Simulation summary

*MoF6 → *MoF5 + *F on CO*-precovered Mo(321), 7.2 CO* nm⁻² (A = 1.11 nm²) was studied in rev-vdW-DF2 (remark: the layer rearranges into a higher form than its reference, and a lower one may exist), where its Mo-F distance in the transition state (breaking bond) equals 2.57 Å, its magnitude of the transition state's imaginary frequency (rigid slab) equals 82 cm-1, its net Bader charge on the adsorbate in the transition state equals -1.96 e and its zero-point correction to the forward barrier equals 0.02 eV.